DFT results

| Crystal | Symmetry | Functional | Remark | Result | measured |
|---|---|---|---|---|---|
| tetragonal Nb5Ge3 | - | PET-OMAD-S (machine-learned potential) | - | average volume per atom 16.5 Å³ per atom | - |
| CoAs | P6_3mc, #186 | WC | doubtful: it includes the strain energy of another functional's geometry | formation enthalpy 0.08 eV atom⁻¹ | CoAs (Pnma): formation enthalpy = -56.9 kJ/mol, or -0.295 eV/atom |